Computed values

CoI$_{3}$ in R-3 (at 6 GPa) was studied in rVV10 (remark: doubtful: the gap is so narrow that the bands may be crossed or inverted), where its calculated smallest direct gap equals 0.541 eV. Within HSE06, Ta$_{2}$Nb$_{2}$AsN$_{3}$ in Pmm2 (+1.6% biaxial strain in the (001) plane, other dimensions held) is found to have a calculated band gap of 0.47 eV. dizinc titanate in P-3m1 was studied in MACE-MPA-0 (machine-learned potential), where its min. optical phonon freq. at Γ (imag. as negative) equals -65.48 1/cm. Zr$_{2}$WTi$_{3}$ in R-3m was studied in GGA-PBEsol, where its bulk modulus K equals 128 GPa. RbScC$_{2}$O$_{6}$ in R-3 was studied in r2SCAN+D3(BJ)-ATM (remark: doubtful: it includes the strain energy of another functional's geometry), where its formation energy per atom equals -2.31 eV atom⁻¹. InGa5P5Sb in P3m1 (+1.2% biaxial strain in the (0001) plane) was studied in HSE06, where its average volume per atom equals 23.0 Å^3/atom. NbCu$_{2}$ in I4/mmm (on the lattice of NbNi2) was studied in HSE06, where its calculated band gap equals 0.00 eV. Within MACE-MPA-0 (machine-learned potential), Cd5Se3Te2 in R3m (-1.5% uniaxial strain along [0001]) is found to have a ΔE vs. the undeformed cell of 1.166 meV per atom and a longitudinal stress in uniaxial tension (+) or compression (−) of -0.754 GPa. Rb$_{2}$VF$_{4}$ in I4/mmm (+1% biaxial strain in the (001) plane, other dimensions held) was studied in WC, where its net magnetic moment μ equals 0.00 μ_B/atom. Within r²SCAN, ScBiS$_{2}$ in P1 (remark: without LO-TO splitting) is found to have an ω$_{max}$(Γ) of 333 1/cm. Measurements on unstrained LaAlO3 (perovskite, R-3c) find a band gap of 5.6 eV. Within HSE06, rhombohedral LaAlO3 in R-3c (-1% uniaxial strain along [11-20]) is found to have a calculated smallest direct gap of 4.928 eV. TlAlPAs in Cc was studied in rev-vdW-DF2 (remark: doubtful: the gap is so narrow that the bands may be inverted), where its average electron effective mass equals 0.03 mₑ. Within GGA-PBEsol, Na$_{3}$TiCo$_{2}$O$_{6}$ in C2/m (remark: doubtful) is found to have an average volume per atom of 9.8 Å^3/atom. Within SCAN+rVV10, NaICl$_{2}$ in P6$_{3}$/mmc is found to have an average electron effective mass of 0.61 mₑ. BaSeBr in Immm was studied in M11-L, where its calculated smallest direct gap equals 2.155 eV. Within GGA-PBEsol, BeZnTe$_{2}$ in I-42d is found to have a C13 of 40.59 GPa, a C33 of 82.29 GPa, a C44 of 40.15 GPa, a VRH Poisson's ratio of 0.261, a longitudinal wave speed c$_{L}$ in a polycrystal of 4.192 km/s and a transverse acoustic velocity v$_{T}$ in polycrystalline form of 2.386 km/s.